Simulation summary

## CrSb3Se4S4 (C2/m)
mBEEF results
remark: doubtful: it includes the strain energy of another functional's geometry
energy of mixing ΔE_mix (reference states: CrSb₃S₈ and CrSb₃Se₈, both in space group R3̄m): 0.601 meV atom⁻¹